Simulation summary

crystal & symmetry & method & average nearest-neighbor distance for barium atoms [Å] \\
\hline
ordered Ba$_{1.5}$Sr$_{0.5}$Ca$_2$Bi$_2$S & Amm2, no. 38 & HSE & 3.162 \\